At the optB88-vdW//rev-vdW-DF2 level, the reaction HCOOH* → HCO* + OH* on Mo(110) precovered with 1.1 PhMe per nm² (supercell area of 1.75 nm²) (remark: not checked against measurements) shows a reaction energy (each species adsorbed separately) of -1.44 eV.